DFT results

PBEsol (partly with r2SCAN force constants) + T-matrix and Boltzmann transport gives interstitial Co in zinc-blende BP (F-43m) (charge +1, 2 unpaired electrons, no free-carrier scattering, 1e20 defects/cm³) (remark: the same calculation in r2SCAN missed its lab check on dopants that give free carriers; leaves out scattering by the defect's spin or reorientation; from a small supercell, whose images affect the defect strongly) an average phonon-defect relaxation rate 1/τ at 1.5 THz, force-constant change only of 0.0028 ns⁻¹, an average phonon-defect relaxation rate 1/τ at 2 THz, force-constant change only of 0.010 ns⁻¹, an average phonon-defect relaxation rate 1/τ at 3 THz, force-constant change only of 0.076 ns⁻¹, an average phonon-defect relaxation rate 1/τ at 4 THz, force-constant change only of 0.42 ns⁻¹, an average phonon-defect relaxation rate 1/τ at 6 THz, force-constant change only of 15 ns⁻¹ and an average phonon-defect relaxation rate 1/τ at 8 THz, force-constant change only of 74 ns⁻¹.
PBEsol (partly with r2SCAN force constants) + T-matrix and Boltzmann transport gives interstitial Mg (Mg_i) in rutile SnO2 (P4_2/mnm) (1×10²⁰ cm⁻³ of defects in the +2 charge state, neglecting phonon-carrier scattering) (remark: the same calculation in r2SCAN missed its lab check on dopants that give free carriers; the defect's scattering is probably a little low) an average phonon-defect relaxation rate 1/τ at 1.5 THz, force-constant change only of 2.8 ns⁻¹, an average phonon-defect relaxation rate 1/τ at 2 THz, force-constant change only of 12 ns⁻¹, an average phonon-defect relaxation rate 1/τ at 3 THz, force-constant change only of 85 ns⁻¹, an average phonon-defect relaxation rate 1/τ at 4 THz, force-constant change only of 87 ns⁻¹, an average phonon-defect relaxation rate 1/τ at 6 THz, force-constant change only of 100 ns⁻¹ and an average phonon-defect relaxation rate 1/τ at 8 THz, force-constant change only of 150 ns⁻¹.
r2SCAN + T-matrix and Boltzmann transport predicts that Ga-site Ce (CeGa) in GaN (1×10²⁰ cm⁻³ of defects in the +1 charge state, neglecting phonon-carrier scattering) (remark: this method missed its lab check on dopants that give free carriers; the defect's scattering is probably a little low) has an average phonon-defect relaxation rate 1/τ at 1 THz, force-constant change only of 0.42 ns⁻¹, an average phonon-defect relaxation rate 1/τ at 1.5 THz, force-constant change only of 2.6 ns⁻¹, an average phonon-defect relaxation rate 1/τ at 2 THz, force-constant change only of 12 ns⁻¹, an average phonon-defect relaxation rate 1/τ at 3 THz, force-constant change only of 220 ns⁻¹, an average phonon-defect relaxation rate 1/τ at 4 THz, force-constant change only of 72 ns⁻¹ and an average phonon-defect relaxation rate 1/τ at 6 THz, force-constant change only of 37 ns⁻¹.
PBEsol (partly with r2SCAN force constants) + T-matrix and Boltzmann transport predicts that O-site As (AsO) in ZnInGaO4 (R3m) (1×10²⁰ cm⁻³ neutral defects on Ga1Zn3-coordinated oxygen sites of the ordered structure, 1 unpaired spin each) (remark: the same calculation in r2SCAN missed its lab check; leaves out scattering by the defect's spin or reorientation; the real, disordered material conducts heat much less well) has an average phonon-defect relaxation rate 1/τ at 0.5 THz, force-constant change only of 0.22 ns⁻¹, an average phonon-defect relaxation rate 1/τ at 1 THz, force-constant change only of 5.7 ns⁻¹, an average phonon-defect relaxation rate 1/τ at 1.5 THz, force-constant change only of 74 ns⁻¹, an average phonon-defect relaxation rate 1/τ at 2 THz, force-constant change only of 180 ns⁻¹, an average phonon-defect relaxation rate 1/τ at 3 THz, force-constant change only of 95 ns⁻¹ and an average phonon-defect relaxation rate 1/τ at 4 THz, force-constant change only of 73 ns⁻¹.
HSE06 (partly with r2SCAN force constants) + T-matrix and Boltzmann transport predicts that interstitial Ti in wurtzite AlN (P63mc) (charge +2, 2 unpaired electrons, no free-carrier scattering, 1e20 defects/cm³) (remark: the same calculation in r2SCAN missed its lab check on dopants that give free carriers; the defect's scattering is probably a little low; leaves out scattering by the defect's spin or reorientation) has an average phonon-defect relaxation rate 1/τ at 2 THz, force-constant change only of 0.43 ns⁻¹, an average phonon-defect relaxation rate 1/τ at 3 THz, force-constant change only of 3.2 ns⁻¹, an average phonon-defect relaxation rate 1/τ at 4 THz, force-constant change only of 22 ns⁻¹, an average phonon-defect relaxation rate 1/τ at 6 THz, force-constant change only of 83 ns⁻¹, an average phonon-defect relaxation rate 1/τ at 8 THz, force-constant change only of 150 ns⁻¹ and an average phonon-defect relaxation rate 1/τ at 12 THz, force-constant change only of 210 ns⁻¹.
HSE06 (partly with r2SCAN force constants) + T-matrix and Boltzmann transport predicts that O-site F (FO) in m-ZrO2 (O site with CN = 3, q = +1, defect conc. 1E20/cm3, excl. free-carrier scattering) (remark: the same calculation in r2SCAN missed its lab check on dopants that give free carriers; the defect's scattering is probably a little low; the host's anharmonic force constants fit less well than usual) has an average phonon-defect relaxation rate 1/τ at 1.5 THz, force-constant change only of 0.19 ns⁻¹, an average phonon-defect relaxation rate 1/τ at 2 THz, force-constant change only of 0.60 ns⁻¹, an average phonon-defect relaxation rate 1/τ at 3 THz, force-constant change only of 4.2 ns⁻¹ and an average phonon-defect relaxation rate 1/τ at 4 THz, force-constant change only of 19 ns⁻¹.
r2SCAN + T-matrix and Boltzmann transport gives substitutional Ca (CaC) in C (Fd-3m) (with 1 × 10²⁰ cm⁻³ of charge-neutral defects) (remark: this method missed its lab check; rough, as its electronic state depends on the k-points; sensitive to a small gap between the defect's levels) an average phonon-defect relaxation rate 1/τ at 4 THz, force-constant change only of 1.1 ns⁻¹, an average phonon-defect relaxation rate 1/τ at 6 THz, force-constant change only of 7.3 ns⁻¹, an average phonon-defect relaxation rate 1/τ at 8 THz, force-constant change only of 47 ns⁻¹, an average phonon-defect relaxation rate 1/τ at 12 THz, force-constant change only of 190 ns⁻¹, an average phonon-defect relaxation rate 1/τ at 16 THz, force-constant change only of 190 ns⁻¹ and an average phonon-defect relaxation rate 1/τ at 24 THz, force-constant change only of 140 ns⁻¹.
r2SCAN + T-matrix and Boltzmann transport predicts that interstitial Ni in wurtzite ZnO (P63mc) (charge +2, 2 unpaired electrons, no free-carrier scattering, 1e20 defects/cm³) (remark: this method missed its lab check on dopants that give free carriers; the defect's scattering is probably a little low; leaves out scattering by the defect's spin or reorientation; the longest shear waves are probably too slow) has an average phonon-defect relaxation rate 1/τ at 0.5 THz, force-constant change only of 0.045 ns⁻¹ and an average phonon-defect relaxation rate 1/τ at 1 THz, force-constant change only of 0.68 ns⁻¹.
r2SCAN + T-matrix and Boltzmann transport gives Al-site Hf (HfAl) in sapphire (Al2O3) (1×10²⁰ cm⁻³ of defects in the -1 charge state, neglecting phonon-carrier scattering) (remark: this method missed its lab check on dopants that give free carriers; the defect's scattering is probably a little low) an average phonon-defect relaxation rate 1/τ at 2 THz, force-constant change only of 1.6 ns⁻¹, an average phonon-defect relaxation rate 1/τ at 3 THz, force-constant change only of 9.4 ns⁻¹, an average phonon-defect relaxation rate 1/τ at 4 THz, force-constant change only of 39 ns⁻¹, an average phonon-defect relaxation rate 1/τ at 6 THz, force-constant change only of 250 ns⁻¹, an average phonon-defect relaxation rate 1/τ at 8 THz, force-constant change only of 170 ns⁻¹ and an average phonon-defect relaxation rate 1/τ at 12 THz, force-constant change only of 190 ns⁻¹.
r2SCAN + T-matrix and Boltzmann transport gives In-site Au (AuIn) in InAs (neutral charge state, spin moment 2 μB, defect density 1×10²⁰ cm⁻³) (remark: this method missed its lab check; leaves out scattering by the defect's spin or reorientation; the host's gap nearly or wholly closes in this functional; sensitive to a small gap between the defect's levels) an average phonon-defect relaxation rate 1/τ at 0.5 THz, force-constant change only of 1.5 ns⁻¹, an average phonon-defect relaxation rate 1/τ at 1 THz, force-constant change only of 110 ns⁻¹, an average phonon-defect relaxation rate 1/τ at 1.5 THz, force-constant change only of 55 ns⁻¹ and an average phonon-defect relaxation rate 1/τ at 2 THz, force-constant change only of 49 ns⁻¹.
HSE06 (partly with r2SCAN force constants) + T-matrix and Boltzmann transport gives C on O's site in α-Ga2O3 (R-3c) (charge -1, 1 unpaired electron, no free-carrier scattering, 1e20 defects/cm³) (remark: the same calculation in r2SCAN missed its lab check on dopants that give free carriers; the defect's scattering is probably a little low; leaves out scattering by the defect's spin or reorientation; the change in the bonds probably reaches beyond the atoms calculated) an average phonon-defect relaxation rate 1/τ at 1.5 THz, force-constant change only of 0.56 ns⁻¹, an average phonon-defect relaxation rate 1/τ at 2 THz, force-constant change only of 2.1 ns⁻¹, an average phonon-defect relaxation rate 1/τ at 3 THz, force-constant change only of 45 ns⁻¹, an average phonon-defect relaxation rate 1/τ at 4 THz, force-constant change only of 59 ns⁻¹, an average phonon-defect relaxation rate 1/τ at 6 THz, force-constant change only of 33 ns⁻¹ and an average phonon-defect relaxation rate 1/τ at 8 THz, force-constant change only of 82 ns⁻¹.
r2SCAN + T-matrix and Boltzmann transport predicts that Ga-site Ni (NiGa) in GaAs (neutral charge state, spin moment 3 μB, defect density 1×10²⁰ cm⁻³) (remark: this method missed its lab check; leaves out scattering by the defect's spin or reorientation) has an average phonon-defect relaxation rate 1/τ at 0.5 THz, force-constant change only of 0.017 ns⁻¹, an average phonon-defect relaxation rate 1/τ at 1 THz, force-constant change only of 0.29 ns⁻¹, an average phonon-defect relaxation rate 1/τ at 1.5 THz, force-constant change only of 1.5 ns⁻¹, an average phonon-defect relaxation rate 1/τ at 2 THz, force-constant change only of 5.8 ns⁻¹, an average phonon-defect relaxation rate 1/τ at 3 THz, force-constant change only of 19 ns⁻¹ and an average phonon-defect relaxation rate 1/τ at 4 THz, force-constant change only of 6.2 ns⁻¹.
r2SCAN + T-matrix and Boltzmann transport gives In-site Hf (HfIn) in InN (1×10²⁰ cm⁻³ of defects in the +1 charge state, neglecting phonon-carrier scattering) (remark: this method missed its lab check on dopants that give free carriers; the defect's scattering is probably a little low) an average phonon-defect relaxation rate 1/τ at 0.5 THz, force-constant change only of 0.0034 ns⁻¹, an average phonon-defect relaxation rate 1/τ at 1 THz, force-constant change only of 0.057 ns⁻¹, an average phonon-defect relaxation rate 1/τ at 1.5 THz, force-constant change only of 0.32 ns⁻¹, an average phonon-defect relaxation rate 1/τ at 2 THz, force-constant change only of 1.1 ns⁻¹, an average phonon-defect relaxation rate 1/τ at 3 THz, force-constant change only of 9.9 ns⁻¹ and an average phonon-defect relaxation rate 1/τ at 4 THz, force-constant change only of 27 ns⁻¹.
HSE06 (partly with r2SCAN force constants) + T-matrix and Boltzmann transport predicts that C-site Ru (RuC) in 4H-SiC (P6_3mc) (1×10²⁰ cm⁻³ neutral defects on carbon k sites in 4H) (remark: the same calculation in r2SCAN missed its lab check; from a small supercell, whose images affect the defect strongly; rough, as it relaxed to another structure than r2SCAN's; that move may be an artifact of one k-point) has an average phonon-defect relaxation rate 1/τ at 2 THz, force-constant change only of 0.19 ns⁻¹, an average phonon-defect relaxation rate 1/τ at 3 THz, force-constant change only of 1.1 ns⁻¹, an average phonon-defect relaxation rate 1/τ at 4 THz, force-constant change only of 6.6 ns⁻¹, an average phonon-defect relaxation rate 1/τ at 6 THz, force-constant change only of 72 ns⁻¹, an average phonon-defect relaxation rate 1/τ at 8 THz, force-constant change only of 130 ns⁻¹ and an average phonon-defect relaxation rate 1/τ at 12 THz, force-constant change only of 140 ns⁻¹.
r2SCAN + T-matrix and Boltzmann transport predicts that interstitial Al (Al_i) in InP (1 × 10²⁰ cm⁻³ defects in the +2 charge state, 1 unpaired electron each, excluding scattering by free carriers) (remark: this method missed its lab check on dopants that give free carriers; the defect's scattering is probably a little low; leaves out scattering by the defect's spin or reorientation) has an average phonon-defect relaxation rate 1/τ at 0.5 THz, force-constant change only of 0.011 ns⁻¹, an average phonon-defect relaxation rate 1/τ at 1 THz, force-constant change only of 0.55 ns⁻¹, an average phonon-defect relaxation rate 1/τ at 1.5 THz, force-constant change only of 20 ns⁻¹, an average phonon-defect relaxation rate 1/τ at 2 THz, force-constant change only of 73 ns⁻¹ and an average phonon-defect relaxation rate 1/τ at 3 THz, force-constant change only of 85 ns⁻¹.
PBEsol (partly with r2SCAN force constants) + T-matrix and Boltzmann transport gives Zr on Mg's site in MgO (Fm-3m) (charge +1, 1 unpaired electron, no free-carrier scattering, 1e20 defects/cm³) (remark: the same calculation in r2SCAN missed its lab check on dopants that give free carriers; the defect's scattering is probably a little low; leaves out scattering by the defect's spin or reorientation; sensitive to a small gap between the defect's levels) an average phonon-defect relaxation rate 1/τ at 2 THz, force-constant change only of 0.48 ns⁻¹, an average phonon-defect relaxation rate 1/τ at 3 THz, force-constant change only of 2.5 ns⁻¹, an average phonon-defect relaxation rate 1/τ at 4 THz, force-constant change only of 8.0 ns⁻¹, an average phonon-defect relaxation rate 1/τ at 6 THz, force-constant change only of 28 ns⁻¹, an average phonon-defect relaxation rate 1/τ at 8 THz, force-constant change only of 74 ns⁻¹ and an average phonon-defect relaxation rate 1/τ at 12 THz, force-constant change only of 170 ns⁻¹.